DFT results

| Compound | Symmetry | System | Functional | Remark | Result | lab value |
|---|---|---|---|---|---|---|
| Pt(MeCp)(CH2)(CH3)2 adsorbed on Pt(111) | - | - | RPBE//rev-vdW-DF2 | the same calculation in rev-vdW-DF2 missed its lab check | E$_{form}$ (ref. Pt(s), CH$_4$(g), H$_2$(g)) 10.81 eV | - |
| amorphous Ga2O3 | - | O atom (bonded to 3 Ga at 1.80 to 2.04 Å), defect-free, quenched sample 3 | r2SCAN with semicore states | such values missed their lab check; a learned potential made the glass | NQCC C_Q for ¹⁷O 5.59 MHz | - |
| LaAl | Cmcm, #63 | structure relaxed with r2SCAN, axes chosen so that a > b > c | r2SCAN + Boltzmann transport with a constant relaxation time | this method missed its lab check on Hall coefficients for a constant mean free path; so anisotropic that a polycrystal's value can lie far from the mean | ordinary Hall coefficient R$_0$ at 295 K in a weak field parallel to a (negative for electron-like carriers) -13.3 ×10⁻¹⁰ m³/C; weak-field ordinary Hall coefficient at 295 K with the magnetic field along the b axis 14.0 ×10⁻¹⁰ m³/C; ordinary part of the weak-field Hall coefficient at 295 K for H//c (R$_H$ < 0 if electron-like) -17.9 ×10⁻¹⁰ m³/C; 295 K ordinary Hall coeff. (low field, avg. over directions, − for electrons, + for holes) -5.72 ×10⁻¹⁰ m³/C | - |
| Al(223) surface | Fm-3m, #225 | unreconstructed (111) vicinal | GGA-PBEsol | not checked against measurements | surface energy σ 1.08 J m⁻² | Al (Fm-3m): mean surface energy 0.98 J/m² |
| solid V(NMe2)4 | - | P-1 phase, molecular solid, 4 formula units in each primitive cell | PBE0-D4//rev-vdW-DF2 | the same calculation in rev-vdW-DF2 missed its lab check on differences between like compounds; melting and decomposition are ignored; this method overstates metal-organics' vapor pressures, on average over tenfold | log₁₀(P$_{sat}$/Pa) at 0 °C 3.0; log₁₀(P$_{sat}$/Pa) at 25 °C 4.1; log₁₀(P$_{sat}$/Pa) at 50 °C 5.1; log₁₀(P$_{sat}$/Pa) at 100 °C 6.6; sublimation point at 1 Torr 256 K | - |
| NbIr | Pmma | axes b < c < a | r²SCAN | - | lattice parameter along the a axis 13.752 Å; unit-cell edge length b 2.858 Å; c-axis length 4.845 Å | - |
| gaseous CF3Cl | - | - | PBE0-D3(BJ) | - | molecular dipole 0.37 D; HOMO energy level -10.08 eV; calculated HOMO-LUMO energy gap 9.79 eV; zero-point vibrational energy (ZPVE) 39.8 kJ/mol; S° at T = 298 K 285 J/(mol K); ω of the strongest IR band (harmonic) 1232 cm-1 | - |
| gas-phase dissociation AsHMe → AsH + CH3 | - | - | r2SCAN-D4//ωB97X-D3(BJ) | not checked against measurements | bond dissociation energy D_0 2.37 eV | - |